Simulation summary

We ran DD-PBE0 on HSE06 geometries on a defect pair of hafnium replacing aluminum and hafnium replacing aluminum in wurtzite AlN (charge +1, spin 1/2, about Cs symmetry, nucleus: Al with 4 N at 1.87 to 1.91 Å, 3.08 Å from the atom with the most spin) and found that its ²⁷Al C_Q is -3.13 MHz and its spin density integrated over the atom's Voronoi cell is 0.078 electrons.
When iridium at an interstitial site in sapphire (Al2O3) (charge 0, spin 1/2, about C1 symmetry, nucleus: Al with 6 O at 1.85 to 1.97 Å, 4.11 Å from the atom with the most spin) is calculated with PBEsol on HSE06 geometries (remark: this charge is never the stable one), the ²⁷Al C_Q is 1.80 MHz and the spin density integrated over the atom's Voronoi cell is 0.007 electrons.